Task: estimate the LDA result for RuIr3Ni2Si3 in P3m1 (uniaxial [0001] strain of -2%).
Answer: mean density of states in a window of roughly ±0.2 eV centred on EF 0.692 states/eV per atom

Q: What does revTPSS give for NaCl-type aluminium antimonide?
A: The mean density of states in a window of roughly ±0.2 eV centred on EF is 0.554 states/eV per atom, the mean carrier speed at the Fermi energy is 8.952 10⁵ m/s and the energy difference ΔE with respect to the zincblende phase is 129.8 meV per atom.

Q: What does rigid-ion Morse (force field) give for MgZn2O3 in P3m1 (-4.5% biaxial strain parallel to (10-10), zero out-of-plane strain)?
A: The E_strained − E_unstrained is 47.77 meV per atom and the average in-plane normal stress (+ tensile, − compressive) is -15.86 GPa.

Task: estimate the LDA result for Hf2N2O in P-3m1.
Answer: calculated direct gap Eg,dir 2.023 eV

Task: estimate the RPBE result for TiCo2Al in P4/mmm (uniaxial [001] strain of -1.5%).
Answer: magnetic moment per atom 0.2 μ_B/atom
As measured, unstrained TiCo2Al (Heusler) has a saturation moment per atom of 0.185 μB.

Task: estimate the PBEsol result for ScCu2GaO4 in P-3m1 (uniaxial [0001] strain of -0.8%).
Answer: lattice constant a 3.102 Å, length of lattice vector c 11.30 Å, crystal density 5.394 g/cm^3, mean nearest-neighbour (NN) spacing 1.876 Å, shortest bond length from Ga to its first coordination sphere 2.031 Å and longest Ga bond length in the first coordination shell 2.031 Å

Q: What does PBEsol give for Sn2Si5Ge7 in Imm2 (Imm2 ordered phase, 29% dissimilar pairs)?
A: The ΘD (elastic) is 369.1 K.

Task: estimate the revPBE+D3 result for disilicon dinitride oxide in Cmc2_1 (at 10 GPa).
Answer: orientationally averaged effective hole mass (harmonic average) 1.512 m_0

Task: estimate the PBEsol result for PdNi3SiGe3 in Pm (strained +1.12% in shear between [001] and [010]).
Answer: calculated energy band gap 0.0 eV

Q: What does r2SCAN give for Hf3SnO8 in P4/mmm?
A: The V/N is 11 A^3/atom.

Q: What does EAM (force field) give for D022 titanium trialuminide in I4/mmm (at 4.5 GPa) (remark: doubtful: it relaxed to a cell whose proportions differ from the given one's by over 8%)?
A: The V/N is 16 A^3/atom.

Q: What does LDA give for GaBN2 in P-6m2?
A: The effective mass of electrons is 0.53 m_0.